compound	space group	case	method	remark	result
MnRh2Ga	Fm-3m, No. 225	-	DFT (PBEsol)	-	magnetization M 1.02 μ_B/atom
BeHgZnCdS4	Cm, No. 8	-	r2SCAN meta-GGA	-	formation energy from the elements -0.75 eV/atom
CdHg3S3Se	R3m	-	r2SCAN+rVV10	doubtful: it includes the strain energy of another functional's geometry	formation energy from the elements -0.26 eV/atom
CoPb2	C2/m	-	HSE06 hybrid DFT	doubtful: it relaxed to a cell whose proportions differ from the given one's by over 8%	theoretical E_gap 0.00 eV
TaMoS2Se2	-	sheet, +2% uniaxial strain along a shortest lattice vector	DFT-LDA	-	near-Fermi-level density of states (DOS, window half-width ≈ 0.2 eV) 0.526 states/eV per atom
LiBaSrO6At	F-43m	-	HSE06 hybrid DFT	-	theoretical minimum direct band gap 2.718 eV
Na2Li4Ac2BiSb3	Cm, No. 8	-	PET-MAD-S 1.6 (machine-learned potential)	-	formation energy from the elements -0.94 eV/atom
FeMnPtAu5	Pmm2, No. 25	-	PET-OMat-S (machine-learned potential)	-	bulk modulus B0 134 GPa
BiAsOS2	P4/nmm, No. 129	-	HSE06+D3(BJ)	-	theoretical minimum direct band gap 0.785 eV
Zr3Au2In	P4/mmm, No. 123	uniaxial strain ∥ [001]: +2%	DFT (PBEsol)	doubtful	E_strain 1.705 meV/atom
Mg4Ag2Au4InHg	P2/m	-	HSE06 hybrid DFT	-	volume 18.5 Å^3/atom
SrCd2Pt	Cmcm, No. 63	-	PET-OMat-S (machine-learned potential)	-	formation energy from the elements -0.56 eV/atom